Computed values

dissociative ionization of gaseous RuH(PF3)3 into Ru(PF3)3 + H⁺ + 2 e⁻ by electron impact | PBE0-D3(BJ)//ωB97X-D3(BJ) (remark: not checked against measurements; a ground state's spin is unsure) | thermodynamic threshold (T = 0 K) 16.40 eV